Computed values

We ran AM05 on dimagnesium titanate (Mg₂TiO₄) (P4₁22) (-4.5% biaxial strain in the (001) plane) and found that its mean electron mass is 3.32 m_e.
We ran LDA+U on Ba2 O6 Pb1 Ti1 (Amm2) (-1.5% biaxial strain in the (001) plane) and found that its mean electron mass is 0.50 m_e.
We ran mBJ on scandium orthoaluminate (ScAlO₃) (Imma) and found that its mean electron mass is 2.09 m_e.
We ran DFT (PBEsol) on Sr2ScTaO6 (P4/mmm) (remark: doubtful) and found that its mean electron mass is 0.43 m_e.
We ran MS2 on HfZrTi2O8 (Cmm2) (remark: doubtful: the result may have an error that comes from the set-up or the analysis) and found that its mean electron mass is 1.31 m_e.
When Al2 Ga1 N4 Sc1 (P3m1) is calculated with DFT (PBE), the mean electron mass is 1.00 m_e.
We ran PBE+D3(BJ) on Al1 Ga1 P2 (P3m1) and found that its mean electron mass is 0.36 m_e.
When SrPbTi2O6 (I4mm) is calculated with DFT (PBEsol) (remark: doubtful), the mean electron mass is 0.64 m_e.
We ran SCAN on Cd4ZnS2Te3 (R3m) (remark: doubtful) and found that its mean electron mass is 0.09 m_e.
We ran DFT (PBE) on Mn1 O2 Yb1 (R3̄m) (remark: not the ground state) and found that its mean electron mass is 0.65 m_e.
When Ba1 O6 Pb1 Ti2 (Pm) (-1.5% biaxial strain in the (001) plane, other dimensions held) is calculated with DFT (PBE), the mean electron mass is 0.69 m_e.
When LaCuOS (P4/nmm) is calculated with DFT (r2SCAN), the mean electron mass is 0.61 m_e.
When Hg1 S2 Zn1 (P6₃mc) (+4.5% shear strain between [1-100] and [0001]) is calculated with DFT (PBEsol), the mean electron mass is 0.06 m_e.
When rhombohedral Pb₃P₂O₈ (+2% biaxial strain in the (11-20) plane) is calculated with rev-vdW-DF2, the mean electron mass is 0.55 m_e.
We ran TASK on As1 B3 Sb2 (Imm2) (-0.75% biaxial strain in the (001) plane) and found that its mean electron mass is 0.28 m_e.
When Ba1 Mg1 O7 Te2 (Ama2) (-1.5% uniaxial strain along [100]) is calculated with DFT (PBEsol), the mean electron mass is 1.09 m_e.
We ran DFT (PBE) on Al1 Ga5 N6 (P31m) and found that its mean electron mass is 0.19 m_e.
When a 2D sheet of Mo3 S8 W1 (+4.5% uniaxial strain along a shortest lattice vector, other dimensions held) is calculated with GLLB-SC, the mean electron mass is 0.36 m_e.
We ran mBJ on La1 Na1 O6 Zr2 (I4̄2m) and found that its mean electron mass is 3.99 m_e.
When Al2 N4 Sc1 Y1 (Pmm2) is calculated with DFT (PBEsol), the mean electron mass is 0.35 m_e.
We ran DFT (PBE) on C2 Si1 Zr1 (R3m) (-0.8% uniaxial strain along [0001]) and found that its mean electron mass is 0.49 m_e.
When SiC (P3m1) (-3% biaxial strain in the (10-10) plane) is calculated with PBE+D3(BJ), the mean electron mass is 0.35 m_e. When unstrained SiC (α, wurtzite, P63mc) is measured, the electron mass is 0.6 m_e.
We ran DFT (PBEsol) on Ge1 O8 Si3 (P4̄) (+3% uniaxial strain along [100]) and found that its mean electron mass is 0.60 m_e.
We ran DFT-LDA on KNaCl2 (P-3m1) (-0.75% biaxial strain in the (0001) plane) and found that its mean electron mass is 0.40 m_e.
When aluminium oxide (Al₂O₃) (R3̄) (+2% uniaxial strain along [0001]) is calculated with DFT (r2SCAN), the mean electron mass is 0.40 m_e.
We ran DFT (PBE) on K1 Li1 O6 Ta2 (R3m) (remark: doubtful) and found that its mean electron mass is 1.34 m_e.
We ran DFT (PBEsol) on lanthanum oxyselenide (La₂O₂Se) (P3̄m1) (-0.5% biaxial strain in the (10-10) plane) (remark: doubtful) and found that its mean electron mass is 0.85 m_e.
We ran DFT (r2SCAN) on tetragonal lead titanium oxide (P4mm) (at 16 GPa) (remark: doubtful) and found that its mean electron mass is 0.71 m_e.
We ran DFT (PBE) on Br6 Cs2 Cu1 In1 (I4/mmm) and found that its mean electron mass is 1.05 m_e.
When Ag1 K1 S4 Sc2 (P2/m) (on the lattice of KSc2AgSe4) is calculated with DFT (PBEsol), the mean electron mass is 0.55 m_e.
When Br2 Cl2 Cu1 Sc1 (Cm) is calculated with DFT-LDA (remark: doubtful), the mean electron mass is 1.09 m_e.
When Al1 O6 Pb2 Ta1 (Pmm2) is calculated with DFT (r2SCAN) (remark: doubtful), the mean electron mass is 0.46 m_e.